DFT results

## PdAgAl2 (space group P4/mmm, #123)
r2SCAN results
formation energy from the elements: -0.46 eV per atom

## YScAu4 (space group C2/m, #12)
PET-OMat-S (machine-learned potential) results
formation energy from the elements: -0.85 eV per atom

## HfV2C2 (space group R-3m, #166)
PBEsol results
formation energy from the elements: -0.61 eV per atom

## YNiP (space group P6_3/mmc, #194)
HSE06 results
formation energy from the elements: -1.38 eV per atom

## Ga4Al2As5P (space group Cm)
optB88-vdW results
remark: doubtful: it includes the strain energy of another functional's geometry
formation energy from the elements: -0.41 eV per atom

## TiCd2Sn (space group P4/mmm)
PBEsol results
formation energy from the elements: -0.12 eV per atom

## PdNb2Se6 (space group C2/m, #12)
rVV10 results
formation energy from the elements: -0.65 eV per atom

## MgSc2HfN4 (space group P2/m)
optB88-vdW results
remark: doubtful: it includes the strain energy of another functional's geometry
formation energy from the elements: -1.94 eV per atom

## SrLi2O2 (space group I4_1/amd, #141)
r²SCAN+D4 results
formation energy from the elements: -2.21 eV per atom

## AgZrRuRh (space group F-43m, #216)
rSCAN results
formation energy from the elements: -0.18 eV per atom

## MgZnSi2P4 (space group I-4)
r2SCAN results
formation energy from the elements: -0.45 eV per atom

## Hf4RhPd (space group P4/mmm, #123)
r2SCAN results
formation energy from the elements: -0.58 eV per atom

## La3InCu4O8 (space group R-3m, #166)
TM results
remark: doubtful: it includes the strain energy of another functional's geometry
formation energy from the elements: -1.95 eV per atom

## SiO2 (space group P1)
LDA results
remark: doubtful: it includes the strain energy of another functional's geometry
formation energy from the elements: -2.99 eV per atom
measured: SiO2 (low quartz (α-quartz), P3121): formation enthalpy = -910.9 kJ/mol (298 K)

## MgY2Cu (space group P4/mmm, #123)
LAK results
formation energy from the elements: -0.17 eV per atom

## TiNb5N3 (space group Cm)
optB88-vdW results
remark: doubtful: it includes the strain energy of another functional's geometry
formation energy from the elements: -1.17 eV per atom

## TaNbCu3Al3 (space group P4mm, #99)
HSE06 results
formation energy from the elements: -0.04 eV per atom

## YCuNiB2C (space group I-4m2, #119)
LDA results
formation energy from the elements: -0.43 eV per atom

## Sr4PbSe5 (space group I4/m, #87)
r²SCAN+SOC results
remark: doubtful: it includes the strain energy of another functional's geometry
formation energy from the elements: -2.02 eV per atom

## Hf5Ni3 (space group P4/mmm, #123)
WC results
remark: doubtful: it includes the strain energy of another functional's geometry
formation energy from the elements: -0.34 eV per atom

## Mn2As (space group P4/nmm, #129)
r2SCAN results
formation energy from the elements: -0.31 eV per atom

## Hg3Al3Sb3SO2 (space group Cm, #8)
r²SCAN+D3(BJ) results
formation energy from the elements: -0.53 eV per atom

## WMo2Ni (space group I4/mmm, #139)
AM05 results
formation energy from the elements: 0.21 eV per atom

## Al3BP4 (space group P-4m2, #115)
MS0 results
formation energy from the elements: -0.55 eV per atom